compound  system  theory  remark  initial-state O 1s binding-energy shift (relative to its element's mean in the defect-free film) [eV]  initial-state O 1s binding-energy shift (relative to the same atom without the defect) [eV]
amorphous Ga-Zn oxide (Ga:Zn = 5:1)  O atom (bonded to 3 Ga; 3.80 Å from the defect) at an O vacancy with one H 3.9 Å away (charge -1; as H on metal; the missing O was bonded to 2 Ga and 2 Zn; the metals nearest to the vacant site are Ga at 1.4 Å, Ga at 1.7 Å, Ga at 2.1 Å, Ga at 3.0 Å and Ga at 3.6 Å)  r²SCAN  not checked against measurements; a learned potential made the glass; metals trap two of the electrons; without the cell's charged background, about 0.2 eV higher per unit of positive charge; with the core hole its sign may differ  -0.21  0.27
amorphous oxide with a metal composition of In:Ga:Zn = 5:1:3  O atom (bonded to 2 In and 1 Ga; 3.73 Å from the defect) at interstitial H (charge -1; as H on metal; nearest metals Zn at 1.7 Å, In at 1.9 Å, In at 2.7 Å, In at 3.3 Å and Ga at 3.3 Å)  r²SCAN  not checked against measurements; a learned potential made the glass; usually not the lowest form at this charge; without the cell's charged background, about 0.2 eV higher per unit of positive charge; with the core hole its sign may differ  -0.53  -0.09
amorphous oxide with a metal composition of In:Ga:Zn = 2:1:3  O atom (bonded to 1 In and 2 Zn; to 2 In and 2 Zn without the defect; 2.70 Å from the defect) at an O vacancy (charge 0; the missing O was bonded to 3 In and 1 Zn; nearest metals In at 2.2 Å, In at 2.3 Å, Zn at 2.4 Å, Zn at 3.2 Å and Zn at 3.2 Å)  r²SCAN  not checked against measurements; a learned potential made the glass; it may ionize in a larger cell; includes a lasting rearrangement of the glass; with the core hole its sign may differ  -0.82  -0.57
low-density non-crystalline InGaZnO₄ (mass density 4.75 g/cm³)  O atom (bonded to 1 In and 2 Ga; 3.47 Å from the defect) at interstitial H (charge -1; as a hydroxyl; nearest metals In at 2.5 Å, Zn at 2.7 Å, Zn at 2.7 Å, In at 3.6 Å and Ga at 3.6 Å)  r²SCAN  not checked against measurements; a learned potential made the glass; metals trap two of the electrons, and in HSE06 such forms are almost never as stable as charge +1; without the cell's charged background, about 0.2 eV higher per unit of positive charge; with the core hole its sign may differ  0.34  0.01
amorphous oxide of In and Ga in the atomic ratio 2:1  O atom (bonded to 4 In; 2.61 Å from the defect) at two interstitial H from a split H2 (charge 0; as one H on metal and a hydroxyl; the metals nearest to either H are In at 1.8 Å, Ga at 2.6 Å, In at 2.7 Å, In at 2.7 Å and In at 2.8 Å)  r²SCAN  not checked against measurements; a learned potential made the glass; with the core hole its sign may differ  0.25  0.29
amorphous oxide with a metal composition of In:Ga:Zn = 5:1:6  O atom (bonded to 1 Ga and 3 Zn; 3.00 Å from the defect) at an O vacancy (charge 0; the missing O was bonded to 2 In and 1 Ga; nearest metals In at 1.6 Å, Ga at 1.7 Å, In at 2.4 Å, Zn at 3.3 Å and In at 3.6 Å)  r²SCAN  not checked against measurements; a learned potential made the glass; it may ionize in a larger cell; with the core hole its sign may differ  0.43  -0.21
amorphous oxide of In and Zn in the atomic ratio 5:1  O atom (bonded to 3 In; to 4 In without the defect; 3.52 Å from the defect) at an O vacancy (charge +2; the missing O was bonded to 3 In; nearest metals In at 1.9 Å, In at 2.1 Å, In at 3.0 Å, In at 3.6 Å and In at 3.7 Å)  r²SCAN  not checked against measurements; a learned potential made the glass; includes a lasting rearrangement of the glass; without the cell's charged background, about 0.2 eV higher per unit of positive charge; with the core hole its sign may differ  -0.34  -0.07
amorphous oxide with a metal composition of In:Ga:Zn = 2:3:1  O atom (bonded to 3 In; 3.71 Å from the defect) at an O vacancy holding one H (charge +1; as H on metal; the missing O was bonded to 2 In and 1 Ga; nearest metals Ga at 1.9 Å, In at 1.9 Å, In at 2.5 Å, Ga at 2.9 Å and Zn at 3.0 Å)  r²SCAN  not checked against measurements; a learned potential made the glass; without the cell's charged background, about 0.2 eV higher per unit of positive charge; with the core hole its sign may differ  -0.32  0.08
amorphous In-Ga-Zn oxide (In:Ga:Zn = 1:4:1)  O atom (bonded to 3 Ga; 3.97 Å from the defect) at interstitial H (charge -1; as H on metal; nearest metals Ga at 1.6 Å, Ga at 1.8 Å, Zn at 2.8 Å, Ga at 3.1 Å and In at 3.2 Å)  r²SCAN  not checked against measurements; a learned potential made the glass; usually not the lowest form at this charge; without the cell's charged background, about 0.2 eV higher per unit of positive charge; with the core hole its sign may differ  0.79  -0.09
amorphous In-Ga-Zn oxide (In:Ga:Zn = 10:1:1)  O atom (bonded to 2 In and 1 Zn; 3.08 Å from the defect) at an O vacancy holding one H (charge +1; as H on metal; the missing O was bonded to 3 In and 1 Ga; nearest metals Ga at 1.8 Å, In at 2.2 Å, In at 2.5 Å, In at 2.8 Å and In at 3.6 Å)  r²SCAN  not checked against measurements; a learned potential made the glass; the structure isn't a minimum in HSE06; without the cell's charged background, about 0.2 eV higher per unit of positive charge; with the core hole its sign may differ  -0.01  0.12
amorphous oxide of In and Zn in the atomic ratio 1:2  O atom (bonded to 1 In and 3 Zn; 3.26 Å from the defect) at an O vacancy (charge 0; the missing O was bonded to 2 In and 1 Zn; nearest metals Zn at 1.6 Å, In at 1.7 Å, In at 1.8 Å, In at 3.3 Å and Zn at 3.6 Å)  r²SCAN  not checked against measurements; a learned potential made the glass; with the core hole its sign may differ  0.24  0.08
amorphous oxide with a metal composition of In:Ga:Zn = 3:2:1  O atom (bonded to 3 Ga; 2.62 Å from the defect) at an O vacancy holding two H (charge 0; as two H on metals; the missing O was bonded to 2 In and 1 Ga; nearest metals Ga at 2.0 Å, In at 2.0 Å, In at 2.2 Å, Ga at 3.2 Å and Ga at 3.4 Å)  r²SCAN  not checked against measurements; a learned potential made the glass; with the core hole its sign may differ  0.04  -0.29
amorphous oxide with a metal composition of In:Ga:Zn = 2:1:2  O atom (bonded to 1 In, 1 Ga and 2 Zn; 3.06 Å from the defect) at an O vacancy (charge 0; the missing O was bonded to 2 In and 1 Ga; nearest metals In at 1.5 Å, In at 2.0 Å, Ga at 2.1 Å, Ga at 3.2 Å and Zn at 3.4 Å)  r²SCAN  not checked against measurements; a learned potential made the glass; with the core hole its sign may differ  0.20  0.23
amorphous In-Ga-Zn oxide (In:Ga:Zn = 1:3:2)  O atom (bonded to 2 Ga and 1 Zn; 3.27 Å from the defect) at an O vacancy holding one H (charge +1; as H on metal; the missing O was bonded to 2 Ga and 1 Zn; nearest metals Ga at 1.8 Å, Zn at 2.0 Å, Ga at 2.8 Å, Zn at 3.3 Å and Ga at 3.5 Å)  r²SCAN  not checked against measurements; a learned potential made the glass; includes a lasting rearrangement of the glass; without the cell's charged background, about 0.2 eV higher per unit of positive charge; with the core hole its sign may differ  -0.03  -0.01
amorphous In-Ga oxide (In:Ga = 1:5)  O atom (bonded to 2 Ga; 2.83 Å from the defect) at an O vacancy holding one H (charge -1; as H on metal; the missing O was bonded to 1 In and 2 Ga; nearest metals Ga at 1.8 Å, In at 2.1 Å, Ga at 2.1 Å, Ga at 3.4 Å and Ga at 3.6 Å)  r²SCAN  not checked against measurements; a learned potential made the glass; metals trap two of the electrons, and in HSE06 such forms are almost never as stable as charge +1; without the cell's charged background, about 0.2 eV higher per unit of positive charge; with the core hole its sign may differ  -1.31  -0.01
amorphous Ga₂O₃ (a-Ga₂O₃)  O atom (bonded to 3 Ga; 2.47 Å from the defect) at interstitial H (charge -1; as a hydroxyl; nearest metals Ga at 2.4 Å, Ga at 2.4 Å, Ga at 2.6 Å, Ga at 2.6 Å and Ga at 2.6 Å)  r²SCAN  not checked against measurements; a learned potential made the glass; metals trap two of the electrons; includes a lasting rearrangement of the glass; without the cell's charged background, about 0.2 eV higher per unit of positive charge; with the core hole its sign may differ  0.19  -0.47
amorphous Ga-Zn oxide (Ga:Zn = 1:5)  O atom (bonded to 4 Zn; 3.71 Å from the defect) at an O vacancy (charge +2; the missing O was bonded to 1 Ga and 3 Zn; nearest metals Ga at 2.0 Å, Zn at 2.1 Å, Zn at 2.6 Å, Zn at 2.7 Å and Ga at 3.2 Å)  r²SCAN  not checked against measurements; a learned potential made the glass; without the cell's charged background, about 0.2 eV higher per unit of positive charge; with the core hole its sign may differ  0.27  -0.11
amorphous oxide of Ga and Zn in the atomic ratio 1:1  O atom (bonded to 1 Ga and 3 Zn; 3.52 Å from the defect) at an O vacancy holding two H (charge 0; as two H on metals; the missing O was bonded to 2 Ga and 1 Zn; nearest metals Ga at 1.7 Å, Ga at 2.9 Å, Ga at 3.1 Å, Zn at 3.6 Å and Ga at 3.7 Å)  r²SCAN  not checked against measurements; a learned potential made the glass; includes a lasting rearrangement of the glass; with the core hole its sign may differ  1.05  0.45
amorphous oxide with a metal composition of In:Ga:Zn = 1:2:1  O atom (bonded to 2 In, 1 Ga and 1 Zn; to 1 In, 1 Ga and 1 Zn without the defect; 3.73 Å from the defect) at interstitial H (charge -1; as a hydroxyl; nearest metals In at 2.5 Å, Zn at 2.6 Å, In at 2.7 Å, In at 2.7 Å and Zn at 2.8 Å)  r²SCAN  not checked against measurements; a learned potential made the glass; it may ionize in a larger cell; metals trap two of the electrons, and in HSE06 such forms are almost never as stable as charge +1; includes a lasting rearrangement of the glass; without the cell's charged background, about 0.2 eV higher per unit of positive charge; with the core hole its sign may differ  0.30  0.46
amorphous oxide of In and Ga in the atomic ratio 1:1  O atom (bonded to 3 In and 1 Ga; to 3 In without the defect; 2.19 Å from the defect) at an O vacancy holding two H (charge 0; as two H on metals; the missing O was bonded to 2 In and 1 Ga; nearest metals Ga at 1.7 Å, In at 2.2 Å, In at 2.2 Å, In at 3.6 Å and Ga at 3.7 Å)  r²SCAN  not checked against measurements; a learned potential made the glass; with the core hole its sign may differ  -0.13  0.15
amorphous oxide with a metal composition of In:Ga:Zn = 3:1:1  O atom (bonded to 3 In; 3.62 Å from the defect) at interstitial H (charge +1; as a hydroxyl; nearest metals In at 2.4 Å, Zn at 2.5 Å, Zn at 2.6 Å, In at 2.6 Å and In at 2.6 Å)  r²SCAN  not checked against measurements; a learned potential made the glass; without the cell's charged background, about 0.2 eV higher per unit of positive charge; with the core hole its sign may differ  -0.50  0.08
amorphous oxide with a metal composition of In:Ga:Zn = 1:1:2  O atom (bonded to 1 In, 1 Ga and 1 Zn; 3.34 Å from the defect) at an O vacancy (charge 0; the missing O was bonded to 1 In, 1 Ga and 2 Zn; nearest metals Zn at 1.8 Å, In at 1.9 Å, Zn at 1.9 Å, Ga at 2.5 Å and Zn at 3.4 Å)  r²SCAN  not checked against measurements; a learned potential made the glass; with the core hole its sign may differ  0.03  -0.12
amorphous oxide of In and Zn in the atomic ratio 1:3  O atom (bonded to 1 In and 3 Zn; 3.44 Å from the defect) at an O vacancy holding one H (charge +1; as H on metal; the missing O was bonded to 4 Zn; nearest metals Zn at 1.9 Å, Zn at 2.0 Å, Zn at 2.0 Å, Zn at 3.0 Å and Zn at 3.5 Å)  r²SCAN  not checked against measurements; a learned potential made the glass; without the cell's charged background, about 0.2 eV higher per unit of positive charge; with the core hole its sign may differ  -0.05  0.01
amorphous oxide of In and Zn in the atomic ratio 1:5  O atom (bonded to 2 In and 2 Zn; 2.89 Å from the defect) at an O vacancy holding two H (charge +2; as one H on metal and a hydroxyl; the missing O was bonded to 2 In and 2 Zn; nearest metals Zn at 1.8 Å, In at 2.4 Å, In at 2.4 Å, Zn at 2.8 Å and Zn at 3.6 Å)  r²SCAN  not checked against measurements; a learned potential made the glass; without the cell's charged background, about 0.2 eV higher per unit of positive charge; with the core hole its sign may differ  0.82  0.17
amorphous oxide of In and Ga in the atomic ratio 1:2  O atom (neighbours In at 1.99 Å (which has 4 O), In at 2.02 Å (5 O), Ga at 2.05 Å (5 O); 2.85 Å from the defect) at an O vacancy (charge +2; the missing O was bonded to 1 In and 2 Ga; nearest metals Ga at 2.4 Å, In at 2.5 Å, Ga at 2.5 Å, In at 3.1 Å and Ga at 3.6 Å)  r²SCAN  not checked against measurements; a learned potential made the glass; includes a lasting rearrangement of the glass; without the cell's charged background, about 0.2 eV higher per unit of positive charge; with the core hole its sign may differ  -0.15  -0.89
amorphous oxide with a metal composition of In:Ga:Zn = 2:2:1  O atom (bonded to 2 In and 1 Ga; 3.46 Å from the defect) at interstitial H (charge -1; as a hydroxyl; nearest metals In at 2.6 Å, Ga at 2.7 Å, In at 2.8 Å, Ga at 2.8 Å and In at 2.8 Å)  r²SCAN  not checked against measurements; a learned potential made the glass; metals trap two of the electrons, and in HSE06 such forms are almost never as stable as charge +1; includes a lasting rearrangement of the glass; without the cell's charged background, about 0.2 eV higher per unit of positive charge; with the core hole its sign may differ  -0.43  -0.60
amorphous oxide of In and Zn in the atomic ratio 1:1  O atom (bonded to 4 In; 3.75 Å from the defect) at an O vacancy (charge 0; the missing O was bonded to 2 In and 2 Zn; nearest metals Zn at 1.7 Å, In at 1.8 Å, In at 2.1 Å, Zn at 2.3 Å and Zn at 3.0 Å)  r²SCAN  not checked against measurements; a learned potential made the glass; with the core hole its sign may differ  -0.27  -0.08
amorphous In₂O₃ (a-In₂O₃)  O atom (bonded to 4 In; 2.46 Å from the defect) at interstitial H (charge -1; as H on metal; nearest metals In at 1.9 Å, In at 2.0 Å, In at 2.9 Å, In at 3.3 Å and In at 3.4 Å)  r²SCAN  not checked against measurements; a learned potential made the glass; the structure isn't a minimum in HSE06; usually not the lowest form at this charge; without the cell's charged background, about 0.2 eV higher per unit of positive charge; with the core hole its sign may differ  0.08  -0.41
amorphous oxide with a metal composition of In:Ga:Zn = 4:2:3  O atom (bonded to 2 In, 1 Ga and 1 Zn; to 1 In, 1 Ga and 1 Zn without the defect; 3.39 Å from the defect) at an O vacancy (charge 0; the missing O was bonded to 1 In, 1 Ga and 1 Zn; nearest metals Ga at 1.7 Å, Zn at 1.9 Å, In at 2.4 Å, Zn at 3.0 Å and Zn at 3.5 Å)  r²SCAN  not checked against measurements; a learned potential made the glass; with the core hole its sign may differ  -0.15  -0.06
amorphous In-Ga-Zn oxide (In:Ga:Zn = 4:1:1)  O atom (bonded to 2 In and 1 Zn; 3.60 Å from the defect) at an O vacancy (charge 0; the missing O was bonded to 4 In; nearest metals In at 2.0 Å, In at 2.1 Å, In at 2.5 Å, In at 2.7 Å and Ga at 3.4 Å)  r²SCAN  not checked against measurements; a learned potential made the glass; with the core hole its sign may differ  -0.21  0.08